Computed values

orthorhombic CaCuP₃ (space group P2₁2₁2₁, orthorhombic) by DFT-r2SCAN => bulk modulus B 75 GPa
orthorhombic Cs₅GeSbAs₂ (space group Pnma, orthorhombic) by DFT-HSE06 => computed band gap E_g 0.93 eV
Zn6Ge5SiAs12 (space group I-4) by DFT-r2SCAN => mass per unit volume 5.21 g/cm^3, signed distance to the hull of all other phases (positive above) 0 meV/atom, cohesion energy 3.04 eV atom⁻¹
GeSi2N4 (space group Cc) by DFT-r2SCAN => formation enthalpy -0.89 eV atom⁻¹
1T-molybdenum disulphide (202̄1) by r²SCAN+rVV10 (remark: perhaps lowered by a distortion) => γ_surf 0.38 J/m^2
NbMo2Al (space group Cmmm) by r²SCAN, for the best-conducting or the mean polarisation (remark: above a zero of ε1 at 0.88 eV that is too damped to count) => lowest plasmon energy (best-conducting or mean polarization) 21.36 eV
monoclinic Cs₄CdGa₁₂Sb₆P₄ (space group Cm, monoclinic) by DFT-r2SCAN => κ_L along a at 300 K (BTE, r2SCAN) 3.30 W/m·K, b-axis lattice thermal conductivity at 300 K from the Boltzmann transport equation with r2SCAN 3.54 W/m·K, κ_L along c at 300 K (r2SCAN-BTE) 3.38 W/m·K, phonon mean free path at 50% cumulative lattice thermal conductivity at 300 K (BTE, r2SCAN) 93.3 nm, direction-averaged phonon thermal conductivity of the isotopically pure crystal at 300 K from the Boltzmann transport equation with r2SCAN 3.48 W/m·K, relative weight of four-phonon processes in the scattering of heat-conducting phonons at 300 K (r2SCAN Boltzmann transport) 4.7 %
tetragonal Ta₆Nb₄O₇ (space group P4/mmm, tetragonal) by r²SCAN, with independent particles => film extinction coefficient at 193 nm 2.13, n_film(193 nm) 1.75, thickness for OD 3 at 193 nm 50 nm